| Compound | Space group | System | Method | Remark | CBM depth below vacuum [eV] | experimental value |
|---|---|---|---|---|---|---|
| chalcopyrite AgGaSe2 (110) | I-42d | 6.4 Å film | AM05 | - | 4.1 | - |
| monoclinic AlNbO4 (100) | C2/m | 11.6 Å film | r2SCAN | - | 4.3 | - |
| ordered YGa0.5In0.5N2 (11-20) | R-3m | 5.0 Å film | r2SCAN | - | 3.2 | - |
| In2PSb | R3m | (11-20) surface, 6.6 Å film | PBE | - | 4.5 | - |
| ordered Ga0.2Al0.8As (100) | Imm2 | 4.0 Å film | PBEsol | - | 3.7 | - |
| Ga5AlAs6 | Cm | (010) surface, 6.1 Å film | HSE06@PBE | - | 4.5 | - |
| cotunnite SrF2 (010) | - | 3.8 Å film | HSE06@PBE | - | 1.3 | - |
| WSTe | P-3m1 | two-dimensional structure, 5 layers | HSE06@PBE | doubtful | 4.5 | - |
| TiSiC2 (10-10) | P6_3mc | 11.2 Å film | PBEsol | - | 4.4 | - |
| ordered In0.5Al0.5Sb (11-20) | R3m | 8.9 Å film | PBEsol | - | 3.8 | - |
| Ba2AgSb (110) | Fm-3m | 11.6 Å film | HSE06@PBE | - | 2.4 | - |
| ordered W0.5Mo0.5Se0.5S0.5Te | - | two-dimensional structure | PBEsol | doubtful | 4.5 | - |
| ordered Ga0.25Al0.75P0.25As0.75 (11-20) | R3m | 10.0 Å film | PBE | - | 4.4 | - |
| HgS | P63mc | (10-10) surface, 7.4 Å film | r²SCAN+D3(BJ) | - | 5.0 | - |
| BaBiO2Cl (100) | Cmcm | 11.6 Å film | LDA | - | 4.4 | - |
| θ-Al2O3 (100) | - | 11.6 Å film | HSE06 | - | 2.2 | Al2O3 (phase not stated): electron affinity 1.92 eV |
| BN | P-6m2 | two-dimensional structure, 1 layer | rev-vdW-DF2 | doubtful: differences from other cells or methods may come from unequal k-meshes, smearings or other settings | 1.7 | BN (cubic, F-43m): electron affinity -0.3 eV |
| rucklidgeite (PbBi2Te4) | R-3m | two-dimensional structure, 1 layer | rev-vdW-DF2 | - | 4.5 | - |
| RhTaO4 (110) | I4_1md | 7.1 Å film | r2SCAN | - | 6.1 | - |
| Bi2SSeTe | R3m | two-dimensional structure, 3 layers | PBE+D3(BJ) | doubtful | 5.5 | - |
| ordered In0.75Al0.25P (010) | Cm | 8.3 Å film | PBE | - | 3.9 | - |
| 2H-AlN (10-10) | - | 13.5 Å film | PBE | - | 3.0 | AlN (wurtzite, P63mc): electron affinity 1.9 eV (298 K) |
| high-temperature tetragonal NbPO5 (100) | - | 6.5 Å film | PBEsol | - | 5.4 | - |
| Sc2Ge2S5 | - | two-dimensional structure | PBEsol | - | 5.1 | - |